With r2SCAN+rVV10, we obtain for Ca2MgSb2 (space group Cmc21) (at 300 K) a lattice thermal conductivity within one 100 nm grain (a) of 1.7 W/(m K), a lattice thermal conductivity within one 100 nm grain (b) of 1.0 W/(m K) and a lattice thermal conductivity within one 100 nm grain (c) of 1.2 W/(m K).
Calculations on VAs (space group Cmcm) with r2SCAN meta-GGA yield a vibrational free energy (50 K) of 38 meV/atom, a vibrational free energy (100 K) of 36 meV/atom, a vibrational free energy (200 K) of 22 meV/atom, a vibrational free energy (298 K) of -2 meV/atom, a vibrational free energy (600 K) of -117 meV/atom and a vibrational free energy (1000 K) of -329 meV/atom.